Computed values

the reaction CH3CHCH2* → CH2CHCH2* + H* on Ir(211) precovered with 3.7 O per nm², 1.09 nm² cell by harmonic transition-state theory on optB88-vdW//rev-vdW-DF2 (remark: the same calculation in rev-vdW-DF2 missed its lab check on clean surfaces' barriers; the barrier may be too high, as the path starts above the reactants' lowest state) => base-10 logarithm of the forward reaction rate constant in s⁻¹ at 200 °C 6.9, base-10 logarithm of the forward reaction rate constant in s⁻¹ at 300 °C 7.8, base-10 logarithm of the forward reaction rate constant in s⁻¹ at 400 °C 8.5, lg(k$_{rev}$/s⁻¹) at 300 °C, site-normalised, unit coverages 5.7
AlH$_3$Cl(ads) → AlH$_2$Cl(ads) + H(ads) on the Ru(0001) surface by harmonic transition-state theory on RPBE//rev-vdW-DF2 => base-10 logarithm of the forward reaction rate constant in s⁻¹ at 200 °C 13.0, base-10 logarithm of the forward reaction rate constant in s⁻¹ at 300 °C 13.1, base-10 logarithm of the forward reaction rate constant in s⁻¹ at 400 °C 13.1, lg(k$_{rev}$/s⁻¹) at 300 °C, site-normalised, unit coverages 13.1
dissociation of adsorbed WBr3 into WBr2* and Br* on Si-terminated t-WSi2(112) (tetragonal) by harmonic transition-state theory on rev-vdW-DF2 (remark: this method missed its lab check on barriers) => base-10 logarithm of the forward reaction rate constant in s⁻¹ at 200 °C 10.4, base-10 logarithm of the forward reaction rate constant in s⁻¹ at 300 °C 10.7, base-10 logarithm of the forward reaction rate constant in s⁻¹ at 400 °C 11.0, lg(k$_{rev}$/s⁻¹) at 300 °C, site-normalised, unit coverages 8.4
reaction AlH2(Cp)* → AlH(Cp)* + H* on Al-terminated θ-CuAl2(001) by harmonic transition-state theory on rev-vdW-DF2 (remark: this method missed its lab check on barriers; the saddle is mainly another motion than the bond's breaking) => base-10 logarithm of the forward reaction rate constant in s⁻¹ at 200 °C 7.5, base-10 logarithm of the forward reaction rate constant in s⁻¹ at 300 °C 8.5, base-10 logarithm of the forward reaction rate constant in s⁻¹ at 400 °C 9.3, lg(k$_{rev}$/s⁻¹) at 300 °C, site-normalised, unit coverages 9.5, log10 of the fraction of gas-phase collisions with the surface that lead to reaction at 300 °C 0.0
the reaction Mo(N(CH3)2)* → Mo(CH3NCH2)* + H* on Mo/N-terminated β-Mo2N(001) by harmonic transition-state theory on optB88-vdW//rev-vdW-DF2 (remark: the same calculation in rev-vdW-DF2 missed its lab check on barriers; the barrier may be too low, as DFT didn't follow the whole path) => base-10 logarithm of the forward reaction rate constant in s⁻¹ at 200 °C 5.3, base-10 logarithm of the forward reaction rate constant in s⁻¹ at 300 °C 6.8, base-10 logarithm of the forward reaction rate constant in s⁻¹ at 400 °C 7.9, lg(k$_{rev}$/s⁻¹) at 300 °C, site-normalised, unit coverages 5.9
CHNH$_2$* → NH$_2$* + CH* on the Si-terminated ZrSi$_2$(021) surface (c < a < b) by harmonic transition-state theory on rev-vdW-DF2 (remark: this method missed its lab check on barriers) => base-10 logarithm of the forward reaction rate constant in s⁻¹ at 200 °C -0.1, base-10 logarithm of the forward reaction rate constant in s⁻¹ at 300 °C 2.2, base-10 logarithm of the forward reaction rate constant in s⁻¹ at 400 °C 3.9, lg(k$_{rev}$/s⁻¹) at 300 °C, site-normalised, unit coverages -11.2
cyclo[C(O)CH$_2$CHCHCHCHCH$_2$CH]_ad + O_ad → cyclo[C(O)CH$_2$CHCHCHCHCHCH]_ad + OH_ad on the (111) surface of Cu by harmonic transition-state theory on rev-vdW-DF2 (remark: this method missed its lab check on barriers) => lg(k$_f$/s⁻¹) at 200 °C, site-normalised, unit coverages 9.7, lg(k$_f$/s⁻¹) at 300 °C, site-normalised, unit coverages 10.3, lg(k$_f$/s⁻¹) at 400 °C, site-normalised, unit coverages 10.7, lg(k$_{rev}$/s⁻¹) at 300 °C, site-normalised, unit coverages 5.1
the reaction Al(CH3CH(CH2)CH3)2F* → Al(CH3CH(CH2)CH3)F* + CH3CH(CH2)CH3* on Al/Co-terminated CoAl(110) by harmonic transition-state theory on rev-vdW-DF2 (remark: this method missed its lab check on barriers; an earlier saddle may be higher; no saddle was found on the path) => base-10 logarithm of the forward reaction rate constant in s⁻¹ at 200 °C 13.0, base-10 logarithm of the forward reaction rate constant in s⁻¹ at 300 °C 13.1, base-10 logarithm of the forward reaction rate constant in s⁻¹ at 400 °C 13.1, lg(k$_{rev}$/s⁻¹) at 300 °C, site-normalised, unit coverages 8.7, log10 of the fraction of gas-phase collisions with the surface that lead to reaction at 300 °C 0.0
Mo(acac)3(ad) + O(ad) → Mo(CH$_3$C(O)CC(CH$_3$)O)(acac)2(ad) + OH(ad) at the molybdenum (110) surface, acac: acetylacetonate by harmonic transition-state theory on rev-vdW-DF2 (remark: this method missed its lab check on barriers; the barrier may be too low, as DFT didn't follow the whole path) => lg(k$_f$/s⁻¹) at 200 °C, site-normalised, unit coverages -4.7, lg(k$_f$/s⁻¹) at 300 °C, site-normalised, unit coverages -1.7, lg(k$_f$/s⁻¹) at 400 °C, site-normalised, unit coverages 0.4, lg(k$_{rev}$/s⁻¹) at 300 °C, site-normalised, unit coverages 4.8
decomposition of surface-bound CH$_3$N to CH$_2$N* and H* on Ru/Si-terminated CsCl-type RuSi (110) by harmonic transition-state theory on RPBE//rev-vdW-DF2 => base-10 logarithm of the forward reaction rate constant in s⁻¹ at 200 °C 3.6, base-10 logarithm of the forward reaction rate constant in s⁻¹ at 300 °C 5.2, base-10 logarithm of the forward reaction rate constant in s⁻¹ at 400 °C 6.4, lg(k$_{rev}$/s⁻¹) at 300 °C, site-normalised, unit coverages 7.3
Al(C$_2$H$_5$)F$_2$* → AlF$_2$* + C$_2$H$_5$* on Al-terminated Al$_3$Ta(110) by harmonic transition-state theory on rev-vdW-DF2 (remark: this method missed its lab check on barriers) => base-10 logarithm of the forward reaction rate constant in s⁻¹ at 200 °C 3.6, base-10 logarithm of the forward reaction rate constant in s⁻¹ at 300 °C 5.2, base-10 logarithm of the forward reaction rate constant in s⁻¹ at 400 °C 6.4, lg(k$_{rev}$/s⁻¹) at 300 °C, site-normalised, unit coverages 11.2, log10 of the fraction of gas-phase collisions with the surface that lead to reaction at 300 °C 0.0
reaction MoF5* + SiH3* → MoF4* + SiH3F* on Si-terminated hexagonal MoSi2(10-11) by harmonic transition-state theory on r2SCAN+rVV10//rev-vdW-DF2 (remark: the same calculation in rev-vdW-DF2 missed its lab check on barriers; the surface itself rearranges; the barrier may be too low, as DFT didn't follow the whole path) => lg(k$_f$/s⁻¹) at 200 °C, site-normalised, unit coverages -0.1, lg(k$_f$/s⁻¹) at 300 °C, site-normalised, unit coverages 2.3, lg(k$_f$/s⁻¹) at 400 °C, site-normalised, unit coverages 4.0, lg(k$_{rev}$/s⁻¹) at 300 °C, site-normalised, unit coverages 5.2
cyclo[C(CH$_2$CH$_3$)(O)CHCHCHCH]* → EtCp* + O* on Ni(111) by harmonic transition-state theory on RPBE//rev-vdW-DF2 => base-10 logarithm of the forward reaction rate constant in s⁻¹ at 200 °C 8.9, base-10 logarithm of the forward reaction rate constant in s⁻¹ at 300 °C 9.7, base-10 logarithm of the forward reaction rate constant in s⁻¹ at 400 °C 10.2, lg(k$_{rev}$/s⁻¹) at 300 °C, site-normalised, unit coverages 0.3
SiClOCH$_3$* → CH$_3$O* + SiCl* on Si-terminated NbSi$_2$(10$\bar{1}$2) by harmonic transition-state theory on rev-vdW-DF2 (remark: this method missed its lab check on barriers; the barrier may be too low, as DFT didn't follow the whole path) => base-10 logarithm of the forward reaction rate constant in s⁻¹ at 200 °C 11.4, base-10 logarithm of the forward reaction rate constant in s⁻¹ at 300 °C 11.6, base-10 logarithm of the forward reaction rate constant in s⁻¹ at 400 °C 11.7, lg(k$_{rev}$/s⁻¹) at 300 °C, site-normalised, unit coverages 6.2
CH$_3$CH$_2$CHC(ads) → CH$_3$CHCHC(ads) + H(ads) on the Co(0001) surface by harmonic transition-state theory on RPBE//rev-vdW-DF2 => base-10 logarithm of the forward reaction rate constant in s⁻¹ at 200 °C 3.9, base-10 logarithm of the forward reaction rate constant in s⁻¹ at 300 °C 5.4, base-10 logarithm of the forward reaction rate constant in s⁻¹ at 400 °C 6.5, lg(k$_{rev}$/s⁻¹) at 300 °C, site-normalised, unit coverages 7.9
dissociation of adsorbed CCHC into adsorbed CHC and C on Si/Ti-terminated C54 TiSi$_2$(131) (a < b < c setting) by harmonic transition-state theory on r2SCAN+rVV10//rev-vdW-DF2 (remark: the same calculation in rev-vdW-DF2 missed its lab check on barriers; the barrier may be too low, as DFT didn't follow the whole path) => base-10 logarithm of the forward reaction rate constant in s⁻¹ at 200 °C -2.1, base-10 logarithm of the forward reaction rate constant in s⁻¹ at 300 °C 0.6, base-10 logarithm of the forward reaction rate constant in s⁻¹ at 400 °C 2.6
the reaction BN* → B* + N* on Al/Ir-terminated IrAl(110) by harmonic transition-state theory on rev-vdW-DF2 (remark: this method missed its lab check on barriers) => base-10 logarithm of the forward reaction rate constant in s⁻¹ at 200 °C -4.1, base-10 logarithm of the forward reaction rate constant in s⁻¹ at 300 °C -1.1, base-10 logarithm of the forward reaction rate constant in s⁻¹ at 400 °C 1.0, lg(k$_{rev}$/s⁻¹) at 300 °C, site-normalised, unit coverages 4.3
the reaction CH3OH* → CH3* + OH* on Al/Ni-terminated NiAl(110) by harmonic transition-state theory on r2SCAN+rVV10//rev-vdW-DF2 (remark: the same calculation in rev-vdW-DF2 missed its lab check on barriers; a structure isn't fully relaxed) => base-10 logarithm of the forward reaction rate constant in s⁻¹ at 200 °C 2.2, base-10 logarithm of the forward reaction rate constant in s⁻¹ at 300 °C 4.3, base-10 logarithm of the forward reaction rate constant in s⁻¹ at 400 °C 5.8, lg(k$_{rev}$/s⁻¹) at 300 °C, site-normalised, unit coverages -1.6, log10 of the fraction of gas-phase collisions with the surface that lead to reaction at 300 °C -4.9
the reaction Al(CH3)2Cl* + RhCl(PF3)2* → Al(CH3)2Cl2* + Rh(PF3)2* on Al/Rh-terminated RhAl(110) by harmonic transition-state theory on rev-vdW-DF2 (remark: this method missed its lab check on barriers; only an estimate, as no saddle converged; further bonds break past the saddle) => lg(k$_f$/s⁻¹) at 200 °C, site-normalised, unit coverages -1.4, lg(k$_f$/s⁻¹) at 300 °C, site-normalised, unit coverages 1.2, lg(k$_f$/s⁻¹) at 400 °C, site-normalised, unit coverages 2.9, lg(k$_{rev}$/s⁻¹) at 300 °C, site-normalised, unit coverages -3.4
the reaction SiH4* → SiH3* + H* on Rh(111) precovered with 9.9 Si per nm², 1.01 nm² cell by harmonic transition-state theory on r2SCAN+rVV10//rev-vdW-DF2 (remark: the same calculation in rev-vdW-DF2 missed its lab check on clean surfaces' barriers; the slab's lower magnetic state isn't used) => base-10 logarithm of the forward reaction rate constant in s⁻¹ at 200 °C 9.8, base-10 logarithm of the forward reaction rate constant in s⁻¹ at 300 °C 10.1, base-10 logarithm of the forward reaction rate constant in s⁻¹ at 400 °C 10.3, lg(k$_{rev}$/s⁻¹) at 300 °C, site-normalised, unit coverages -0.3, log10 of the fraction of gas-phase collisions with the surface that lead to reaction at 300 °C -1.6
SiF$_3$(a) → SiF$_2$(a) + F(a) on NiSi(111)-Ni/Si by harmonic transition-state theory on optB88-vdW//rev-vdW-DF2 (remark: the same calculation in rev-vdW-DF2 missed its lab check on barriers) => base-10 logarithm of the forward reaction rate constant in s⁻¹ at 200 °C 5.1, base-10 logarithm of the forward reaction rate constant in s⁻¹ at 300 °C 6.3, base-10 logarithm of the forward reaction rate constant in s⁻¹ at 400 °C 7.2, lg(k$_{rev}$/s⁻¹) at 300 °C, site-normalised, unit coverages 4.4
the reaction Co(CO)3(NO)* → Co(CO)2(NO)* + CO* on Si-terminated CoSi2(111) by harmonic transition-state theory on optB88-vdW//rev-vdW-DF2 (remark: the same calculation in rev-vdW-DF2 missed its lab check on barriers; the saddle is mainly another motion than the bond's breaking; a reactant or product has no intact minimum) => base-10 logarithm of the forward reaction rate constant in s⁻¹ at 200 °C 5.6, base-10 logarithm of the forward reaction rate constant in s⁻¹ at 300 °C 6.7, base-10 logarithm of the forward reaction rate constant in s⁻¹ at 400 °C 7.5, log10 of the fraction of gas-phase collisions with the surface that lead to reaction at 300 °C -5.9